The neutral $\mathrm{V_{Fr}}$ defect in Fr$_{2}$PtTe$_{2}$ (#71) (35-atom cell, μ$_{i}$ = μ$_{i}$(pure element)) was studied in MS-PBEl (remark: doubtful: it includes the strain energy of another functional's geometry), where its defect formation energy equals 1.54 eV.
CoNiMn2 (P4/mmm) was studied in revTPSS, where its density of states N(E) averaged over approximately E$_{F}$ ± 0.4 eV equals 0.586 states/eV per atom, its spin polarisation in the vicinity of the Fermi level equals 48.93 % and its maximum spin magnetic moment on a single atom equals 3.362 μ_B.
The $\mathrm{Cu_{Au}}$ defect (11-fold site) in Au$_{2}$Zn$_{3}$Sn$_{2}$ (#194) (1 out of 12) was studied in r²SCAN+SOC, where its density of states N(E) averaged over approximately E$_{F}$ ± 0.4 eV equals 0.310 states/eV per atom.
Within SG4, the neutral $\mathrm{N_{i}}$ defect in Ca$_{2}$Mg$_{3}$Zn (#194) (36-atom cell, μ$_{i}$ = μ$_{i}$(pure element)) (remark: doubtful: it includes the strain energy of another functional's geometry) is found to have a defect formation energy of -0.83 eV.
Within MACE-MPA-0 (machine-learned potential), the $\mathrm{As_{Sn}}$ defect in Zr$_{3}$Sn (#221) (1 out of 8) is found to have a substitution energy of -0.11 eV.
a Ta$_{3}$Mo(100) slab (#51) (d$_{slab}$ = 11.5 Å) was studied in vdW-DF-cx, where its workfunction equals 4.39 eV.
Within LAK, the $\mathrm{Br_{O}}$ defect in MgAl$_{2}$O$_{4}$ (magnesium aluminate) (#141) (1 out of 16) (remark: doubtful: it includes the strain energy of another functional's geometry) is found to have a substitution energy of 9.86 eV.
Within PET-OMat-S (machine-learned potential), the $\mathrm{Sn_{Bi}}$ defect (site 1 of 2) in rhombohedral barium bismuthate (#148) (1 out of 6) is found to have a substitution energy of -1.58 eV.
Pt2CuGa (I4/mmm) was studied in HISS, where its density of states N(E) averaged over approximately E$_{F}$ ± 0.4 eV equals 0.200 states/eV per atom.
Within DFT-PBEsol, CuAl$_{2}$AsSe$_{2}$ (#119) is found to have a CBM effective mass of 0.13 m0.
a HfMoO$_{4}$(110) slab (#141) (d$_{slab}$ = 7.0 Å) was studied in DFT-r2SCAN (remark: doubtful: two programs disagree under PBEsol), where its maximum spin magnetic moment on a single atom equals 1.345 μ_B.
Within DFT (LDA), B1 lanthanum monotelluride is found to have a density of states N(E) averaged over approximately E$_{F}$ ± 0.4 eV of 0.736 states/eV per atom.